First-principles data

In4AlGaN6 (space group Cm), neutral vacant In site (Va_In) (site 1 of 4), 36-atom cell, from the pure elements / GGA-PBE / E_f: 5.68 eV
Ir2PtNiSi4 (space group Pm), Al incorporated on the Si sublattice (Al_Si) (site 2 of 4), 1 in 16 / r²SCAN / energy of substitution: -0.11 eV
α-CdSO4(100) surface, 13.0 Å film / GGA-PBE (remark: doubtful: it includes the strain energy of another functional's geometry) / γ_surf: 0.44 J m⁻²
ordered Cd0.5Zn0.5Cl2 (space group C2/m), ultrathin sheet, 2 layers / PBEsol+D3(BJ) / calculated Eg^dir: 4.156 eV
B1 ZnO(001) surface, 4.3 Å film / HSE06@PBE / ionisation energy: 6.56 eV [measured: ZnO (P63mc): ionisation energy 7.82 eV (photoemission threshold)]
Cu2TlS2 (space group I4/mmm), (101) surface, 3.6 Å film / WC / work function: 5.13 eV
TaNbN2 (space group Pmm2), C substituting for N (next to 4 Nb and 2 Ta), 6.25% C / SCAN (remark: doubtful) / density of electronic states g(E) within roughly 0.4 eV on either side of the Fermi level: 0.159 states/eV per atom
Ti2Ga (space group P63/mmc), Zn substituting for Ga, 1 in 12 / LDA (remark: doubtful: it includes the strain energy of another functional's geometry) / energy of substitution: 1.01 eV
NiAl (space group R-3m), neutral vacant Al site (Va_Al), 32-atom cell, Ni-rich / GGA-PBE / E_f: 1.09 eV
ordered Mg0.75Zn0.25O (space group Pm-3m) / GGA-PBEsol / highest Gamma-point phonon wavenumber of the calculated cell: 516.6 cm-1 / enthalpy of mixing ΔH_mix from the Fm-3m end members MgO and ZnO: -6.070 meV atom⁻¹
SiGe2C5 (space group I-42m) / GFN1-xTB (tight binding) / volume: 10.1 A^3/atom
LiBi(110) surface (space group P4/mmm), 7.1 Å film / r²SCAN (remark: doubtful) / work function: 4.40 eV